Computed values

1. OsTlOCl4 (C2/m), +3% biaxial strain in the (100) plane, other dimensions held: DFT (r2SCAN) density of states within about 0.2 eV of the Fermi energy 0.528 states/eV per atom
2. Nb4N5 (I4/m), +0.8% biaxial strain in the (001) plane: LAK density of states within about 0.2 eV of the Fermi energy 0.218 states/eV per atom
3. In2 Ni3 Te2 (R-3m): hybrid DFT (HSE06) density of states within about 0.2 eV of the Fermi energy 0.369 states/eV per atom
4. Ca1 In1 Ni2 Zn2 (P-3m1): hybrid DFT (HSE06) density of states within about 0.2 eV of the Fermi energy 0.309 states/eV per atom, Voigt–Reuss–Hill shear modulus 29.72 GPa, VRH Young's modulus 77.35 GPa, elastic stiffness coefficient c11 139.3 GPa, elastic stiffness coefficient c12 66.78 GPa, elastic stiffness coefficient c13 39.62 GPa
5. Ge2 Si1 Ta3 Ti3 (P-62m), with the lattice vectors of Zr3Ti3Ge2Si: DFT (r2SCAN) density of states within about 0.2 eV of the Fermi energy 0.879 states/eV per atom
6. niobium monosulfide (P-6m2), +1% (10-10) biaxial strain: DFT (r2SCAN) density of states within about 0.2 eV of the Fermi energy 0.618 states/eV per atom, mean Fermi speed 5.681 10⁵ m/s, E_strained − E_unstrained 3.451 meV/atom, average in-plane normal stress (+ tensile, − compressive) 3.551 GPa
7. Au3 Ca1 Cu2 (P6/mmm): PBEsol+D3(BJ) density of states within about 0.2 eV of the Fermi energy 0.404 states/eV per atom
8. AuSnBi (F-43m): OFR2 density of states within about 0.2 eV of the Fermi energy 0.378 states/eV per atom, mean Fermi speed 7.364 10⁵ m/s